Cd$_8$Co$_4$Mg$_4$CaSr$_2$Ba (I4/mmm) by PBEsol -> DOS near E$_F$ (about ±0.4 eV) 0.613 states/eV per atom
Zr$_2$Hf$_2$Se$_7$Te (Cm), under 6 GPa by TM -> DOS near E$_F$ (about ±0.4 eV) 0.180 states/eV per atom
SnPTe$_3$ (Pm), Pm ordered phase, 50% dissimilar pairs by WC -> DOS near E$_F$ (about ±0.4 eV) 0.336 states/eV per atom
SnAl$_2$SrBa$_2$O$_9$ (P-3m1) by N12 -> DOS near E$_F$ (about ±0.4 eV) 0.721 states/eV per atom
Co$_4$Hf$_3$Ge$_4$ (Immm) by BEEF-vdW -> DOS near E$_F$ (about ±0.4 eV) 0.712 states/eV per atom
GaCr$_3$C$_2$ (P6$_3$/mmc), ε_[11-20] = +1%, uniaxial by r²SCAN -> DOS near E$_F$ (about ±0.4 eV) 0.605 states/eV per atom, spin polarisation near the Fermi level 45.19 %, maximum local spin moment 1.952 Bohr magnetons
CdPb$_3$Se$_4$ (I4/mmm), I4mm ordered phase by r²SCAN -> DOS near E$_F$ (about ±0.4 eV) 0.049 states/eV per atom, ΔE vs. P4/mmm order 3.817 meV per atom
La$_2$AsSe (C2/c) by LDA -> DOS near E$_F$ (about ±0.4 eV) 0.447 states/eV per atom
Al$_6$PtNi$_3$La (Amm2), fixed LaNi$_3$PtGa$_6$ cell by PBEsol -> DOS near E$_F$ (about ±0.4 eV) 0.436 states/eV per atom
Ag$_3$NiCo$_3$Ru (P1), P1 ordered phase, 53% dissimilar pairs by PBEsol -> DOS near E$_F$ (about ±0.4 eV) 1.076 states/eV per atom, spin polarisation near the Fermi level -51.85 %, maximum local spin moment 1.809 Bohr magnetons, total energy minus that of the P1 configuration in which 40% of pairs are unlike 10.53 meV per atom
ZrHfSe$_2$Te$_2$ (P-3m1) by LDA -> DOS near E$_F$ (about ±0.4 eV) 0.252 states/eV per atom
RuCo3Si8 (Cmmm), at 12 GPa by r2SCAN+rVV10 -> DOS near E$_F$ (about ±0.4 eV) 0.356 states/eV per atom
TiCu$_2$O$_4$ (Fd-3m) by r²SCAN -> DOS near E$_F$ (about ±0.4 eV) 0.591 states/eV per atom, spin polarisation near the Fermi level -99.56 %, maximum local spin moment 0.654 Bohr magnetons
PbPt$_6$Ta (Amm2), +1% biaxial strain in (100), no Poisson relaxation by r²SCAN -> DOS near E$_F$ (about ±0.4 eV) 0.501 states/eV per atom, strain energy 4.217 meV per atom, avg. in-plane stress (+ = tension) 3.966 GPa
CuPd$_6$Nb (Amm2), +2% biaxial strain parallel to (010) by HSE06 -> DOS near E$_F$ (about ±0.4 eV) 0.471 states/eV per atom, strain energy 10.86 meV per atom, avg. in-plane stress (+ = tension) 5.723 GPa
Pb$_3$Ta$_3$C$_4$Ge$_2$ (Pmm2) by optPBE-vdW -> DOS near E$_F$ (about ±0.4 eV) 0.537 states/eV per atom
Bi$_6$Sn$_3$Ce$_2$La (C2/m), ε_[010] = +2%, uniaxial by r²SCAN -> DOS near E$_F$ (about ±0.4 eV) 1.374 states/eV per atom, strain energy 1.624 meV per atom, tension-positive uniaxial stress 0.833 GPa
tongbaite (Cr$_3$C$_2$), under 4.5 GPa by HSE06 -> DOS near E$_F$ (about ±0.4 eV) 0.379 states/eV per atom
Hf4Se7Te (P3m1), -1.5% biaxial strain in the (0001) plane by rVV10 -> DOS near E$_F$ (about ±0.4 eV) 0.188 states/eV per atom, strain energy 4.644 meV per atom, avg. in-plane stress (+ = tension) -1.812 GPa
Ru$_2$Lu$_2$O$_7$ (Fd-3m) by r²SCAN -> DOS near E$_F$ (about ±0.4 eV) 0.223 states/eV per atom, spin polarisation near the Fermi level -95.14 %, maximum local spin moment 1.612 Bohr magnetons
Cu$_2$SiTe$_3$ (Cm) by PBEsol -> DOS near E$_F$ (about ±0.4 eV) 0.340 states/eV per atom
Ga$_3$Fe$_{13}$ (Amm2), under 2.5 GPa by r²SCAN -> DOS near E$_F$ (about ±0.4 eV) 0.513 states/eV per atom, spin polarisation near the Fermi level -36.52 %, maximum local spin moment 2.712 Bohr magnetons
In$_2$Au (Pnma) by r²SCAN -> DOS near E$_F$ (about ±0.4 eV) 0.375 states/eV per atom
CrWSi$_4$C$_6$ (P3m1) by MS0 -> DOS near E$_F$ (about ±0.4 eV) 0.190 states/eV per atom, spin polarisation near the Fermi level 12.53 %, maximum local spin moment 2.117 Bohr magnetons
Hf2TiNi4Ge4 (Immm), +0.8% uniaxial strain along [010] by SG4 -> DOS near E$_F$ (about ±0.4 eV) 0.453 states/eV per atom, strain energy 0.489 meV per atom, tension-positive uniaxial stress 1.590 GPa
CuCo$_6$Ti$_5$ (Immm), uniaxially strained by +3% along [001], zero transverse strain by r²SCAN -> DOS near E$_F$ (about ±0.4 eV) 0.898 states/eV per atom, strain energy 9.241 meV per atom, tension-positive uniaxial stress 7.518 GPa
Mn$_6$Mo$_2$NbSi$_3$ (C2/m) by PBEsol -> DOS near E$_F$ (about ±0.4 eV) 0.754 states/eV per atom
W2Pb2S5Se3 (P3m1), at 1.5 GPa by rev-vdW-DF2 (remark: doubtful: this method may have relaxed the cell to another structure than the given one) -> DOS near E$_F$ (about ±0.4 eV) 0.540 states/eV per atom
Mo$_3$TaSe$_6$Te$_2$ (Cm) by MS-PBEl -> DOS near E$_F$ (about ±0.4 eV) 0.321 states/eV per atom
Al5Ga3P4As4 (P1), -1.5% uniaxial strain along [100] by HSE06 -> DOS near E$_F$ (about ±0.4 eV) 0.203 states/eV per atom, strain energy 0.748 meV per atom, tension-positive uniaxial stress -0.961 GPa
PuIn2 (Cmmm) by optB86b-vdW (remark: not the ground state) -> DOS near E$_F$ (about ±0.4 eV) 2.428 states/eV per atom, maximum local spin moment 5.195 Bohr magnetons
GaCo$_4$ (I4/m), antiferromagnetic order between adjacent (001) planes by PBEsol -> DOS near E$_F$ (about ±0.4 eV) 1.702 states/eV per atom, maximum local spin moment 0.000 Bohr magnetons, relative energy (reference: run with ferromagnetic initial moments) 62.55 meV per Co atom